{"formula": "Zr4Pd4LiAg3", "sg": "Imm2", "xc": "PET-OMat-S (machine-learned potential)", "remark": "doubtful: the cell and its end members may not have kept one structure", "ΔH_mix relative to ZrPdAg (I4mm) and ZrPdLi (I4mm) [meV per atom]": -4.617}
{"formula": "YCoBN", "sg": "P4/nmm", "xc": "HSE06", "formation energy from the elements [eV/atom]": -1.0}
{"formula": "NaLaBi₂O₆", "sg": "R3", "xc": "PBEsol", "electron effective mass [m₀]": 0.52}
{"formula": "In4Bi3Se", "sg": "I-42m", "xc": "PBEsol", "stiffness matrix element C33 [GPa]": 43.30, "stiffness matrix element C44 [GPa]": 11.83, "highest Gamma-point phonon wavenumber of the calculated cell [cm-1]": 146.4, "Poisson's ratio (Hill)": 0.377, "aggregate compressional wave velocity VP [km/s]": 2.712, "transverse acoustic velocity vT in polycrystalline form [km/s]": 1.206}